Computed values

[transition-state theory on optB88-vdW//r2SCAN+rVV10] clean tungsten (110) surface, MoCl5 adsorbed on a full inhibitor layer of C6H6 (bound by C6H6 → C6H5* + ½ H2; 2.7 per nm²), supercell area 1.48 nm², p_gas = 10 Pa (remark: not checked against measurements; each molecule is taken to wait as the bound ion; it binds more strongly between the inhibitors; the adsorbed precursor is ionized, so this holds only at about one per cell; with estimated vibrations): log10 of the equilibrium fractional coverage by the intact molecule, ignoring reactions (400 °C) = -1.2